Calculated properties

We ran r²SCAN+rVV10 on one H2O molecule in amorphous GeO2 network (at one cell's bottleneck, centred 2.72 Å from the nearest atom of the undisturbed glass, closest contact H to O 1.99 Å, at the transition state) (remark: a learned potential made the glass; what the saddle joins is unconfirmed; one of the path's saddles is unconfirmed, so the barrier may be too low; a lower path may be missing) and found that its sum of the net Bader charges of the molecule's atoms is 0.00 e, its longest molecular bond length is 0.969 angstrom, its maximum displacement magnitude among the glass matrix atoms is 0.10 angstrom and its host strain energy is 0.07 eV.